Computed values

At the RPBE//rev-vdW-DF2 level, the decomposition of surface-bound MoO2Cl2 to surface-bound MoOCl2 and O on Mo(110) already carrying 6.2 O adatoms per nm² (1.12 nm² cell) (remark: the layer rearranges into a higher form than its reference, and a lower one may exist; an adsorbed state may be short-lived) shows an ETS − E(separately adsorbed products) of 0.53 eV.